DFT results

With r2SCAN, we obtain for Ca<sub>5</sub>Al<sub>2</sub>Si<sub>2</sub>N<sub>8</sub> in Pbcn, orthorhombic a shear modulus of elasticity of 82 GPa and an elastic modulus of 206 GPa.

With evGW0, we obtain for YScS3 in Fddd a computed bandgap energy of 2.93 eV.

With r²SCAN+rVV10, we obtain for Ti<sub>4</sub>BN<sub>2</sub> in Cmcm, orthorhombic a mean atomic volume of 10.9 Å³ per atom.

Calculations on ordered Na<sub>0.5</sub>Li<sub>0.5</sub>GeN in P6<sub>3</sub>/mmc, hexagonal with r²SCAN+rVV10 yield a total magnetic moment per atom of 0.00 μ_B/atom.

Calculations on LuNiGa<sub>4</sub> in Cmcm, orthorhombic with r2SCAN yield a shear modulus of elasticity of 53 GPa and an elastic modulus of 136 GPa.

With r²SCAN+U, we obtain for GdFe<sub>15</sub>InSi<sub>15</sub>O<sub>48</sub> in P1, triclinic a bulk modulus K of 96 GPa.

Calculations on RbGaS<sub>2</sub> in C2/c, monoclinic with r²SCAN+rVV10 yield a bulk modulus K of 35 GPa.

With r2SCAN, we obtain for the (001) surface of ZnGaAl2SiN5 in P21 a surface energy γ of 2.07 J m-2.

Calculations on orthorhombic Fe3B in Pnma with r2SCAN yield a mean atomic volume of 9.9 Å³ per atom.

Calculations on Ca<sub>3</sub>C<sub>16</sub>Cl<sub>2</sub> in R-3m, rhombohedral with r²SCAN+rVV10 yield a formation energy per atom of -0.44 eV per atom.

Calculations on CaLa<sub>7</sub>Bi<sub>7</sub>TeO<sub>32</sub> in P1, triclinic with r2SCAN yield a shear modulus of elasticity of 49 GPa and an elastic modulus of 129 GPa.

With r2SCAN, we obtain for NaHfTi<sub>2</sub>N<sub>4</sub> in R-3m, rhombohedral a total magnetic moment per atom of 0.00 μ_B/atom.